Calculated properties

[DD-r2SCANH with spin-orbit coupling] NaCs2As3O9 (P63/m): calculated energy gap = 7.6 eV
[HSE06] NO2NbF6 (Cmmm): calculated energy gap = 6.0 eV
[HSE06+D3] SnSbSe2F (C2/m): calculated energy gap = 1.1 eV
[HSE06] Mg4B6O12S (I-43m): calculated energy gap = 7.3 eV
[HSE06] LiRu2Os3B9 (P-62m): calculated energy gap = 0.0 eV
[HSE06] SnIn3MgP5 (P21): calculated energy gap = 1.8 eV
[HSE06 with spin-orbit coupling] Si2Se3 (P-31m): calculated energy gap = 3.1 eV
[HSE06] TiNb2O7 (P1): calculated energy gap = 3.7 eV